Computed values

| compound | space group | case | theory | remark | result |
|---|---|---|---|---|---|
| InGaZnO4 in a low-density amorphous state at 5.24 g/cm³ | - | Ga atom (bonded to 4 O at 1.80 to 1.89 Å) (the higher in coupling of 2 such), defect-free, quenched sample 2 | DFT-r2SCAN | such values missed their lab check; a learned potential made the glass | ⁷¹Ga QCC (C_Q) 28.2 MHz; quadrupolar asymmetry parameter ηQ 0.67 |
| HZO (HfZrO4) | Pc | Ti(Hf), polar orthorhombic phase, Hf and Zr in alternate (001) planes, charge +2, spin 1, about C1 symmetry, nucleus: Zr with 7 O at 2.10 to 2.23 Å, 2.19 Å from the atom with the most spin | DFT-HSE06 | hardly checked against measurements for such a metal; a lower, rearranged state exists; the isotropic part lacks core polarization | b(⁹¹Zr) (axial hf coupling, A∥ = a + 2b) 0.27 MHz |
| monoclinic ZrO2(-111) hydroxylated to 4.5 bridged OH groups/nm² | - | surface O atom (bonded to 2 H and Zr; donating an H bond to S; 1.0 Å above the adsorbate-free surface's top heavy atom) beside reacted EtSH (split into C2H5S (on Zr) and H (on O)), coverage 0.75 per nm² | HSE06 ΔSCF on r²SCAN+rVV10 geometries | its lab check passed, but had no case like this; other products may be lower | EB(O 1s) (adsorbate-free surface E_vac = 0, calibrated to one experimental line) 538.02 eV; O 1s BE shift from the substrate signal 3.39 eV |
| amorphous In-Ga-Zn oxide (In:Ga:Zn = 3:1:1) | - | O atom (bonded to 3 In and 1 Zn at 1.90 to 2.26 Å), defect-free, quenched sample 2 | LAK on r²SCAN geometries | such values missed their lab check; a learned potential made the glass | ¹⁷O quadrupole coupling C_Q (eQV_zz/h) -1.57 MHz |
| hexagonal SiC (4H, P6₃mc) with 3.0×10²¹ Ge atoms/cm³ occupying 6.25% of the Si positions | - | periodic array of neutral dopants, site beside 4 C (hexagonal), at the undoped r2SCAN lattice, site symmetry 3m | DFT-r2SCAN | not checked against measurements; another form is close in energy, and other methods may prefer it | Δc/c upon cell relaxation 0.313 %; lattice strain perpendicular to the c axis upon cell relaxation 0.313 %; linear lattice strain per unit dopant concentration 1.03 Å^3; computed Eg(strained) − Eg(unstrained) for the dopant-induced lattice strain alone 0.001 eV |
| reaction Al(acac)(CH3)* → Al(CH3)* + acac* on Ni(111) | - | acac: acetylacetonate | rev-vdW-DF2 | - | d(Al–O) at the transition state for the bond being cleaved 2.68 Å; imaginary frequency of the transition state (magnitude, rigid slab) 76 cm-1; q_Bader(ads) at the TS 0.13 e; ZPE correction to Ea,fwd -0.04 eV |
| isolated neutral Ga–Tl atom pair | - | lowest electronic state found, head-on collision, by centre-of-mass energy | scalar-relativistic r²SCAN | not checked against measurements | internuclear separation at closest approach for E = 300 eV 0.924 Å; internuclear separation at closest approach for E = 1000 eV 0.681 Å; internuclear separation at closest approach for E = 3000 eV 0.502 Å |
| the reaction CH3* → CH2* + H* on Hf/N-terminated HfN(100) | - | - | optB88-vdW//rev-vdW-DF2 | not checked against measurements; the program warned about an electronic state | ΔE of reaction with adsorbates at infinite separation 0.63 eV |
| reaction TaCl* + H* → Ta* + HCl* on N-terminated ε-TaN(10-11) | - | - | harmonic transition-state theory on RPBE//rev-vdW-DF2 | freeing the products takes more than this barrier; only an estimate, as no saddle converged; a reactant or product has no intact minimum | log10 of the forward rate constant in s⁻¹ at 200 °C, per site at unit coverages -23.0; log10 of the forward rate constant in s⁻¹ at 300 °C, per site at unit coverages -16.5; log10 of the forward rate constant in s⁻¹ at 400 °C, per site at unit coverages -11.8 |
| Ru(CH3C(O)CHC(CH2)O)* → Ru* + CH3C(O)CHC(CH2)O* on Ru(10-15) | - | - | r²SCAN+rVV10//rev-vdW-DF2 | this method puts whole depositions too far uphill | ΔE of reaction with adsorbates at infinite separation 0.30 eV |
| gas-phase silylation reaction MoCl5 + SiHCl3 → Mo(SiCl3)Cl4 + HCl | - | - | ωB97M-V//ωB97X-D3(BJ) | not checked against measurements | enthalpy of reaction at 298 K 37.1 kJ/mol; Gibbs free energy change for the reaction at 100 °C and 1 bar 47.7 kJ/mol; Gibbs free energy change for the reaction at 200 °C and 1 bar 51.0 kJ/mol; Gibbs free energy change for the reaction at 300 °C and 1 bar 54.2 kJ/mol; Gibbs free energy change for the reaction at 400 °C and 1 bar 57.4 kJ/mol |
| Al3Pt2 | P-3m1 | Cl(i) | RPBE | not checked against measurements; a host atom left its site as it relaxed | E_f − E_f,min for Cl sites, Pt-rich limit bounded by zero native defect formation energy 0.36 eV; E_f − E_f,min for Cl sites, Al-rich limit bounded by zero native defect formation energy 2.15 eV; formation energy relative to the most stable Cl site, at the midpoint of the chemical potential range 0.98 eV |